DFT results

Crystal & Space group & Case & Functional & Remark & Result & measured \\
\hline
LiLaW2S8 & I-4 & - & PBEsol & - & hole mass (harmonic mean over directions) 1.304 m_e & - \\
beta-CuCl & - & uniaxial strain ε = +1.6% along [1-100] & GFN1-xTB (tight binding) & - & hole mass (harmonic mean over directions) 2.695 m_e; energy relative to the unstrained cell 0.597 meV/atom; uniaxial stress, positive in tension 0.591 GPa & unstrained CuCl (F-43m): hole mass 2.01 m_e (from emission band temperature shift, exciton-electron collision emission) \\
ZrSSe & - & sheet & PBEsol & - & hole mass (harmonic mean over directions) 0.190 m_e & - \\
AlLuLa2O6 & C2/m & - & LDA & - & hole mass (harmonic mean over directions) 1.330 m_e & - \\
BVO4 & I-4 & ε = +1.6% along [110], all other strain components zero & r²SCAN & - & hole mass (harmonic mean over directions) 2.174 m_e & - \\
CdMgTe2 & P3m1 & at 8 GPa & PBEsol & - & hole mass (harmonic mean over directions) 0.328 m_e & - \\
Al8P5As3 & Pm & in the Ga8P5As3 lattice & PBE+D3(BJ) & - & hole mass (harmonic mean over directions) 0.368 m_e & - \\
ZrHfO4 & P2_1 & (001) in-plane biaxial strain of -3.6% & PBEsol & doubtful & hole mass (harmonic mean over directions) 0.928 m_e & - \\